Na3Eu3AlP4 [P63mc] / r2SCAN / site moments (Eu) 6.84 μB